{"formula": "GaLuO₃", "sg": "P6₃/mmc", "xc": "HSE06", "electronic permittivity": 3.72, "refractive index": 1.93, "birefringence": 0.018, "reflectance below the gap": 0.100, "electronic polarisability [Å³ per formula unit]": 6.76}